Simulation summary

intermetallic Pt$_3$Sn$_2$Bi (Cmcm); r2SCAN; reflectance at 450 nm 57 %; reflectance at 550 nm 65 %; reflectance at 633 nm 66 %; reflectance at 650 nm 66 %